r²SCAN gives ordered Mg0.625Zn0.375 (P6_3/mcm) a density of states at the Fermi level of 0.25 per eV per atom.

r²SCAN predicts that Sr2CeThN4 (P2/m) has a mean atoms-in-molecules (AIM) charge on Sr of 1.44 e, a mean atoms-in-molecules (AIM) charge on Ce of 1.99 e, a mean atoms-in-molecules (AIM) charge on Th of 2.34 e and a mean atoms-in-molecules (AIM) charge on N of -1.80 e.

r2SCAN+rVV10 shifted to the HSE06 gap gives K3Ta2AsSe11 (Cc) a computed absorption onset relative to the band gap of 0.05 eV, a direct absorption onset at α = 10 μm⁻¹ of 2.45 eV and a theoretical maximum power conversion efficiency of a 0.5 μm thick solar cell from direct absorption of 21.5 %.

r2SCAN+rVV10 predicts that TiTeS (P3m1) has a resistivity–mean free path product along the worst axis of 248 ×10⁻¹⁶ Ω m².

r²SCAN gives La12Ni6P (Im-3) an imaginary dielectric function ε_2 (interband only) at 3 eV of 13 and an imaginary dielectric function ε_2 (interband only) at 5 eV of 5.7.

r²SCAN gives Na2CoS2 (Ibam) a largest on-site spin moment (sphere-integrated) of 2.18 μB.

r²SCAN predicts that Zr3GaN (Cmcm) has a ratio of absorption cross-section to particle volume for a small sphere suspended in water at wavelengths of 400 to 700 nm of 16 μm²/μm³ and a ratio of absorption cross-section to particle volume for a small sphere suspended in water at wavelengths of 700 to 1350 nm of 6.0 μm²/μm³.

r²SCAN gives Ba4AgF10 (R-3m) a zz component of the Ag electric-field-gradient tensor in its principal axis system of 22.4 ×10²¹ V/m² and a quadrupole asymmetry parameter for silver of 0.00.